DFT results

The reaction [C5H7O2]* + Ru(EtCp)2 → EtCp* + [C5H7O2]Ru(EtCp)* (Ru(EtCp)2 = bis(ethylcyclopentadienyl)ruthenium) at a full inhibitor layer of acetylacetone (enol) (bound by Hacac → C5H7O2* + ½ H2; 3.3 per nm²) on bare Mo(110) (1.54 nm² cell, gas at 10 Pa) was studied in transition-state theory on rev-vdW-DF2//r2SCAN+rVV10 (remark: not checked against measurements; from a constrained structure, not a true saddle; the final products' energy is unknown; with estimated vibrations), where its log10(r$_{net}$ / s⁻¹) per site at 150 °C, competing reactions neglected equals -58.4, its log10(r$_{net}$ / s⁻¹) per site at 250 °C, competing reactions neglected equals -47.5 and its log10(r$_{net}$ / s⁻¹) per site at 350 °C, competing reactions neglected equals -40.1. The reaction Ru(chd)(CO)3 → C9H7O3Ru* + H* (by C-H scission; Ru(chd)(CO)3 = tricarbonyl(1,3-cyclohexadiene)ruthenium) at a full inhibitor layer of pyridine (bound by pyridine → pyridine*; 2.5 per nm²) on clean ruthenium (0001) surface (1.57 nm² cell, gas at 10 Pa) was studied in transition-state theory on optB88-vdW//r2SCAN+rVV10 (remark: not checked against measurements; no path to this product was searched; the inhibitors move aside, over an unknown barrier; with estimated vibrations), where its log10(r$_{net}$ / s⁻¹) per site at 150 °C, competing reactions neglected equals -14.7, its log10(r$_{net}$ / s⁻¹) per site at 250 °C, competing reactions neglected equals -12.7 and its log10(r$_{net}$ / s⁻¹) per site at 350 °C, competing reactions neglected equals -11.3. The reaction O-H* + Ru(tmm)(CO)3 → O-Ru(CO)3(tmm·H)* (Ru(tmm)(CO)3 = tricarbonyl(trimethylenemethane)ruthenium) at a full inhibitor layer of trimethoxy(propyl)silane (bound by Si(nPr)(OMe)3 + H* → SiC5H13O2* + CH4O; 2.8 per nm²), less one molecule per cell, on a-SiO$_{2}$ (4.1 OH/nm²) (1.45 nm² cell, gas at 10 Pa) was studied in transition-state theory on HSE06-D3(BJ)//r2SCAN+rVV10 (remark: not checked against measurements; an unconfirmed saddle; one patch of a glass that a learned potential made; the product can fall back, so it assumes a further step that takes 1 s; the slab has a lower form; with estimated vibrations), where its log10(r$_{net}$ / s⁻¹) per site at 150 °C, competing reactions neglected equals -13.0, its log10(r$_{net}$ / s⁻¹) per site at 250 °C, competing reactions neglected equals -13.2 and its log10(r$_{net}$ / s⁻¹) per site at 350 °C, competing reactions neglected equals -13.4. Within transition-state theory on r2SCAN+rVV10, the reaction Mo(CO)5* + H2 → Mo(CO)4(H2)* + CO on amorphous Si3N4 with 4.3 NH2 and 4.3 NH per nm², carrying the product of Mo(CO)6 → Mo(CO)5* + CO (1.16 nm² cell, gas at 10 Pa) (remark: not checked against measurements; its edge-sharing tetrahedra may be unusually reactive; one patch of a glass that a learned potential made; the ligand could probably leave far faster unaided; the slab has a lower form) is found to have a log10(r$_{net}$ / s⁻¹) per site at 150 °C, competing reactions neglected of -10.4, a log10(r$_{net}$ / s⁻¹) per site at 250 °C, competing reactions neglected of -7.3, a log10(r$_{net}$ / s⁻¹) per site at 350 °C, competing reactions neglected of -5.1 and a log10(r$_{net}$ / s⁻¹) per site at 450 °C, competing reactions neglected of -3.6. Within transition-state theory on optB88-vdW//r2SCAN+rVV10, the reaction Mo(CO)6 → Mo(CO)5* + CO at a full inhibitor layer of trichloro(propyl)silane (bound by Si(nPr)Cl3 + H* → SiC3H7Cl2* + HCl; 2.7 per nm²) on a-Al$_{2}$O$_{3}$ (7.2 OH/nm²) (1.11 nm² cell, gas at 10 Pa) (remark: not checked against measurements; a higher saddle may lie on the way; one patch of a glass that a learned potential made; the slab has a lower form; with estimated vibrations) is found to have a log10(r$_{net}$ / s⁻¹) per site at 150 °C, competing reactions neglected of -31.3, a log10(r$_{net}$ / s⁻¹) per site at 250 °C, competing reactions neglected of -25.4 and a log10(r$_{net}$ / s⁻¹) per site at 350 °C, competing reactions neglected of -21.4. The reaction MoCl5 → MoCl4* + Cl* at a full inhibitor layer of CF3COOH (bound by CF3COOH → C2OF3* + O* + ½ H2; 3.4 per nm²), less one molecule per cell, on clean tungsten (110) surface (1.48 nm² cell, gas at 10 Pa) was studied in transition-state theory on r2SCAN+rVV10 (remark: not checked against measurements; from a constrained structure, not a true saddle; with estimated vibrations), where its log10(r$_{net}$ / s⁻¹) per site at 250 °C, competing reactions neglected equals 4.1, its log10(r$_{net}$ / s⁻¹) per site at 400 °C, competing reactions neglected equals 4.0 and its log10(r$_{net}$ / s⁻¹) per site at 550 °C, competing reactions neglected equals 3.7. Within transition-state theory on r2SCAN+rVV10, the reaction Si(nPr)(OMe)3 → Si(nPr)(OMe)2* + OMe* (Si(nPr)(OMe)3 = trimethoxy(propyl)silane) on bare Cu(111) (1.48 nm² cell, gas at 10 Pa) (remark: this method missed its lab check on sticking probabilities; the product can fall back, so it assumes a further step that takes 1 s) is found to have a log10(r$_{net}$ / s⁻¹) per site at 150 °C, competing reactions neglected of -9.2, a log10(r$_{net}$ / s⁻¹) per site at 250 °C, competing reactions neglected of -10.1, a log10(r$_{net}$ / s⁻¹) per site at 350 °C, competing reactions neglected of -10.9 and a log10(r$_{net}$ / s⁻¹) per site at 450 °C, competing reactions neglected of -11.5. The reaction O-H* + HfCp(OMe)3 → O-Hf(C5H5)(OMe)2* + MeOH (HfCp(OMe)3 = (cyclopentadienyl)trimethoxohafnium) on a-HfO$_{2}$ (6.7 OH/nm²) (1.19 nm² cell, gas at 10 Pa) was studied in transition-state theory on r2SCAN+rVV10 (remark: this method missed its lab check on sticking probabilities; includes a surface proton's move; one patch of a glass that a learned potential made), where its log10(r$_{net}$ / s⁻¹) per site at 150 °C, competing reactions neglected equals 1.8, its log10(r$_{net}$ / s⁻¹) per site at 250 °C, competing reactions neglected equals 4.0, its log10(r$_{net}$ / s⁻¹) per site at 350 °C, competing reactions neglected equals 4.1 and its log10(r$_{net}$ / s⁻¹) per site at 450 °C, competing reactions neglected equals 4.0. The reaction MoO2Cl* + H2 → (MoO2Cl·H2)* (with its H-H bond parted) on TiN(111), with a full layer of O in the places of the next N, and H on one O in three, carrying the product of O-H* + MoO2Cl2 → O-MoO2Cl* + HCl (0.93 nm² cell, gas at 10 Pa) was studied in transition-state theory on optB88-vdW//r2SCAN+rVV10 (remark: not checked against measurements; includes a surface proton's move; other bonds change too; with estimated vibrations), where its log10(r$_{net}$ / s⁻¹) per site at 150 °C, competing reactions neglected equals -23.8, its log10(r$_{net}$ / s⁻¹) per site at 250 °C, competing reactions neglected equals -18.8, its log10(r$_{net}$ / s⁻¹) per site at 350 °C, competing reactions neglected equals -15.4 and its log10(r$_{net}$ / s⁻¹) per site at 450 °C, competing reactions neglected equals -13.0.